TiHfSe4 [C2/m, no. 12] was studied in r²SCAN+rVV10, where its average distance from the Ti site to its 6 nearest neighbors equals 2.577 angstrom.
TiS2 (titanium disulfide) [C2/m, no. 12] was studied in DFT-r2SCAN, where its average distance from the Ti site to its 6 nearest neighbors equals 2.421 angstrom.
Within DFT-r2SCAN, Ti4PAsBi2 [P2/m] is found to have an average distance from the Ti site to its 6 nearest neighbors of 2.720 angstrom.
Within r²SCAN+D3(BJ), NbTiSe4 [P2/m, no. 10] is found to have an average distance from the Ti site to its 6 nearest neighbors of 2.554 angstrom.